amorphous HfO2 with 6.7 F per nm², MoO2Cl2 adsorbed on a full inhibitor layer of butanethiol (bound by BuSH + F* → C4H9S* + HF; 4.2 per nm²), less one molecule per cell,, 1.19 nm² cell / HSE06-D3(BJ)//r2SCAN+rVV10 (remark: not checked against measurements; one patch of a glass that a learned potential made; the slab has a lower form) / molecular adsorption energy (negative if bound) -1.12 eV